First-principles data

compound, symmetry, system, method, remark, result
Mg2TiO4, P4122, "O vacancy, site 8d at 0.03 0.26 0.75, in the growth that favours it most", r2SCAN with HSE06 band edges, further charges may be stable, formation energy with Fermi level at valence band top (charge +2) -5.68 eV; formation energy with Fermi level at valence band top (charge +1) -1.98 eV; formation energy with Fermi level at valence band top (charge 0) 2.09 eV
T2-MgAl2C2, -, "H_i, in the growth limit that most favours this defect", r2SCAN with HSE06 band edges, -, formation energy with Fermi level at valence band top (charge +1) 0.18 eV; formation energy with Fermi level at valence band top (charge -1) 3.83 eV